Simulation summary

| Compound | Space group | System | Theory | Remark | Result |
|---|---|---|---|---|---|
| VNbCo6 | P-6m2, hexagonal | on the lattice of VCrCo6 | PBEsol+SOC | - | density of states within about 0.2 eV of the Fermi level 0.826 states/eV per atom |
| ScWMo4 | C2/m, monoclinic | - | PBEsol | - | density of states within about 0.2 eV of the Fermi level 0.648 states/eV per atom |
| K4IrS4 | C2/m, monoclinic | - | PBEsol | not the ground state | density of states within about 0.2 eV of the Fermi level 0.450 states/eV per atom; spin polarisation near the Fermi level -86.74 %; shear modulus (Hill average) 10.07 GPa; Young's modulus (Hill average) 26.09 GPa; largest spin moment on one atom 1.206 μB; Poisson's ratio (Hill average) 0.295 |
| Rb2Cu2HfTe4 | C2/m, monoclinic | - | PBEsol | - | density of states within about 0.2 eV of the Fermi level 0.117 states/eV per atom |
| Ta2Si (ditantalum silicide) | I4/mcm, tetragonal | +1.6% uniaxial strain along [100], other dimensions held | PBEsol | - | density of states within about 0.2 eV of the Fermi level 0.562 states/eV per atom; energy relative to the unstrained cell 4.202 meV/atom; uniaxial stress, positive in tension 5.365 GPa |
| RaSrCaFeSe6 | F-43m, cubic | - | r2SCAN | - | density of states within about 0.2 eV of the Fermi level 0.532 states/eV per atom; spin polarisation near the Fermi level 10.62 %; largest spin moment on one atom 3.115 μB |
| SrLa3Te4 | Cmmm, orthorhombic | - | PBEsol | - | density of states within about 0.2 eV of the Fermi level 0.578 states/eV per atom |
| UCo2Ge2 | I4/mmm, tetragonal | - | rVV10 | - | density of states within about 0.2 eV of the Fermi level 1.072 states/eV per atom; spin polarisation near the Fermi level 54.01 %; largest spin moment on one atom 1.841 μB |
| rammelsbergite (nickel diarsenide) | Pnnm, orthorhombic | +0.75% biaxial strain in the (001) plane | r2SCAN+rVV10 | - | density of states within about 0.2 eV of the Fermi level 0.380 states/eV per atom; energy relative to the unstrained cell 1.056 meV/atom; mean in-plane stress, positive in tension 1.411 GPa |
| WNb2 | P-1 | - | r2SCAN | - | density of states within about 0.2 eV of the Fermi level 0.951 states/eV per atom |
| Pd5SnPb | P4/mmm, tetragonal | +1% uniaxial strain along [001] | MS1 | - | density of states within about 0.2 eV of the Fermi level 0.248 states/eV per atom |
| B4NPSb2 | R3m, rhombohedral | - | r2SCAN | - | density of states within about 0.2 eV of the Fermi level 0.058 states/eV per atom |
| IrPtNi2Al4 | I4mm, tetragonal | - | SCAN | - | density of states within about 0.2 eV of the Fermi level 0.431 states/eV per atom |
| CoSe2 (cobalt diselenide) | C2/m, monoclinic | at 3 GPa | HISS | - | density of states within about 0.2 eV of the Fermi level 0.141 states/eV per atom |
| UV2 | Fd-3m, cubic | - | HSE06 | - | density of states within about 0.2 eV of the Fermi level 1.304 states/eV per atom |
| MgTl2P2 | P63/mmc, hexagonal | - | r2SCAN+rVV10 | - | density of states within about 0.2 eV of the Fermi level 0.155 states/eV per atom |
| Fe2IrAl3 | P4/mmm, tetragonal | - | LAK | - | density of states within about 0.2 eV of the Fermi level 0.566 states/eV per atom; spin polarisation near the Fermi level -45.68 %; largest spin moment on one atom 2.249 μB |
| HfZr2STe5 | Cm, monoclinic | +1% biaxial strain in the (001) plane, other dimensions held | r2SCAN+D3(BJ) | - | density of states within about 0.2 eV of the Fermi level 0.160 states/eV per atom; energy relative to the unstrained cell 0.994 meV/atom; mean in-plane stress, positive in tension 0.601 GPa |
| Pt3Al | Cmmm, orthorhombic | - | LDA | - | density of states within about 0.2 eV of the Fermi level 0.479 states/eV per atom; mean Fermi velocity 4.724 10⁵ m/s |
| ZrSeTe | P21/m, monoclinic | at 4 GPa | rev-vdW-DF2 | - | density of states within about 0.2 eV of the Fermi level 0.274 states/eV per atom |
| Sr2Ir | C2/m, monoclinic | - | r2SCAN | - | density of states within about 0.2 eV of the Fermi level 0.541 states/eV per atom; energy relative to the Fm-3m structure -53.11 meV/atom |
| Sc3CuGa3Ge2 | P-62m | - | PBEsol | - | density of states within about 0.2 eV of the Fermi level 0.484 states/eV per atom |
| LaZn2GeC | Cmcm | +1.6% biaxial strain in the (001) plane, other dimensions held | WC | - | density of states within about 0.2 eV of the Fermi level 0.420 states/eV per atom |
| Ba2PtIrSb2 | P-6m2, hexagonal | - | WC | - | density of states within about 0.2 eV of the Fermi level 0.916 states/eV per atom |
| Zr2FeSi2 | C2/m, monoclinic | -1.5% uniaxial strain along [001] | r2SCAN | - | density of states within about 0.2 eV of the Fermi level 0.463 states/eV per atom; energy relative to the unstrained cell 2.803 meV/atom; uniaxial stress, positive in tension -3.878 GPa |
| Mo3S4Te2 | P-3m1, trigonal | - | TPSS | - | density of states within about 0.2 eV of the Fermi level 0.325 states/eV per atom |
| ZrTaNb6 | Amm2 | +1.2% shear strain between [001] and [010] | r2SCAN | - | density of states within about 0.2 eV of the Fermi level 1.430 states/eV per atom; energy relative to the unstrained cell 0.192 meV/atom; shear stress 0.266 GPa |
| Hf3B2N | P-3m1, trigonal | -1.2% uniaxial strain along [0001] | rev-vdW-DF2 | - | density of states within about 0.2 eV of the Fermi level 0.260 states/eV per atom |
| Ta8Hg | I4/mmm, tetragonal | +2.4% uniaxial strain along [110], other dimensions held | PBEsol | - | density of states within about 0.2 eV of the Fermi level 0.854 states/eV per atom; energy relative to the unstrained cell 9.220 meV/atom; uniaxial stress, positive in tension 6.826 GPa |
| TiV2Cr | Fm-3m, cubic | - | HISS | - | density of states within about 0.2 eV of the Fermi level 1.245 states/eV per atom; mean Fermi velocity 4.053 10⁵ m/s; elastic constant C11 224.7 GPa; elastic constant C12 196.3 GPa; elastic constant C44 -152.5 GPa |
| FePd6Mn | P4/mmm, tetragonal | - | OFR2 | - | density of states within about 0.2 eV of the Fermi level 0.724 states/eV per atom; spin polarisation near the Fermi level -15.30 %; largest spin moment on one atom 3.936 μB |
| Cu3Ti-type Cu3Sn | - | +2.4% shear strain between [100] and [010] | MS-B86bl | - | density of states within about 0.2 eV of the Fermi level 0.266 states/eV per atom |